Calculated properties

Ti6SnPb (Pm-3), 1 + 1 superlattice by HSE06 => volume 18.0 Å³ per atom
MgZn3Hg2TeSSe4 (Cm), 1 + 1 superlattice by PET-OMAD-S (machine-learned potential) => volume 25.3 Å³ per atom
Hg2SeS (P-4m2), 1 + 1 superlattice by r²SCAN0 => volume 27.2 Å³ per atom
TiCuAu (P6/mmm), 1 + 1 superlattice by EAM (force field) => volume 16.2 Å³ per atom
PbSn2S2Se (Cmc21) by PBEsol => volume 25.9 Å³ per atom
TaPt2Ni (I4/mmm) by PBEsol => volume 14.3 Å³ per atom
TiNbMoCu (Pmmm), 2 + 2 superlattice by BEEF-vdW => volume 15.8 Å³ per atom
FeCo2Ir2ZnGa2 (P4mm), 1 + 1 superlattice by PBEsol => volume 12.4 Å³ per atom
Hf2OsIn3 (P63/mmc) by MS0 => volume 19.5 Å³ per atom
CaYSeS (P4mm), 2 + 2 superlattice by r2SCAN => volume 23.2 Å³ per atom
Nb2Al3Pt3 (Pmmn), 2 + 2 superlattice by HSE06 => volume 15.6 Å³ per atom
Nb2NiPt (P2/m), 2 + 2 superlattice by PBEsol => volume 14.9 Å³ per atom
Mg2Cd2Hg2S4TeSe (Cm), 2 + 2 superlattice by HSE06 => volume 26.8 Å³ per atom
AlGaSe3 (Pmm2), 1 + 1 superlattice by r²SCAN+D4 => volume 24.8 Å³ per atom
ordered RbTe0.5Se0.5S2 (P1) by PET-OMAD-S (machine-learned potential) => volume 30.3 Å³ per atom
Hf2Zr2C2SeS (P3m1), 2 + 2 superlattice by r2SCAN => volume 15.7 Å³ per atom